First-principles data

Within DFT-PBEsol, ReS3Se3Ta2 [Cm] (remark: doubtful: it includes the strain energy of another functional's geometry) is found to have an enthalpy of formation of -0.89 eV/atom.